| crystal | case | method | remark | result |
|---|---|---|---|---|
| CH2 adsorbed on Mo(110) with a precoverage of 12.5 CO nm⁻² | 1.12 nm² cell | rev-vdW-DF2 | - | Bader charge on the adsorbate (net) -0.57 e; adsorption-induced work function change 0.22 eV; highest adsorbate normal-mode frequency (harmonic approximation) 2973 cm^-1 |
| SiH3CH3 adsorbed on Si-terminated tetragonal WSi2(112) precovered with 9.6 CO per nm² | 1.24 nm² cell | rev-vdW-DF2 | the surface itself rearranges; the layer rearranges into a lower form than its reference; the layer has a lower arrangement that the search missed; the search may have missed a lower arrangement of the layer; may include a further rebuilding of the surface; the layer is metastable | Bader charge on the adsorbate (net) 0.09 e; adsorption-induced work function change -0.40 eV; highest adsorbate normal-mode frequency (harmonic approximation) 3055 cm^-1 |
| CH3C(O)CHC(CH2)O adsorbed on Si-terminated PtSi(011) (axes b < a < c) precovered with 15.8 Si per nm² | 1.58 nm² cell | rev-vdW-DF2 | the surface itself rearranges; the layer rearranges into a higher form than its reference, and a lower one may exist; the search may have missed a lower arrangement of the layer | Bader charge on the adsorbate (net) -2.74 e; adsorption-induced work function change -0.31 eV; highest adsorbate normal-mode frequency (harmonic approximation) 3073 cm^-1 |
| c-[C(CH2CH3)CH2CH2CH2CH2] adsorbed on Ni2Al3(10-11) with Al termination | - | rev-vdW-DF2 | - | Bader charge on the adsorbate (net) -0.81 e; work-function difference between the surface with and without the adsorbate, one adsorbate per 1.21 nm² -0.23 eV; highest adsorbate normal-mode frequency (harmonic approximation) 3008 cm^-1 |
| CHC(O)CCHCO adsorbed on Ir(100) | - | rev-vdW-DF2 | - | Bader charge on the adsorbate (net) -0.74 e; work-function difference between the surface with and without the adsorbate, one adsorbate per 1.19 nm² 0.43 eV; highest adsorbate normal-mode frequency (harmonic approximation) 3043 cm^-1 |
| O2 on the COD-covered Ru(0001) surface (1.3 COD nm⁻²) | 1.59 nm² cell, cod: 1,5-cyclooctadiene | rev-vdW-DF2 | an adsorbed state may be short-lived; it may split as it lands | Bader charge on the adsorbate (net) -0.89 e; adsorption-induced work function change 0.14 eV; highest adsorbate normal-mode frequency (harmonic approximation) 598 cm^-1 |
| SiClI on (110)-oriented tetragonal MoSi2 with a mixed Mo/Si terminating layer | - | rev-vdW-DF2 | some starts fell apart, so it may be short-lived | Bader charge on the adsorbate (net) -0.54 e; work-function difference between the surface with and without the adsorbate, one adsorbate per 1.25 nm² 0.43 eV; highest adsorbate normal-mode frequency (harmonic approximation) 288 cm^-1 |
| acetylacetone (enol) adsorbed on fluorinated rutile GeO2(110), with 5.6 terminal F and 5.6 bridging F per nm² | coverage 0.93 per nm², intact | r²SCAN+rVV10 | the gap nearly closes, so it's sensitive to the cell and method | Bader charge on the adsorbate (net, positive for electron loss) 0.14 e; vacuum level shift upon adsorption -0.94 eV |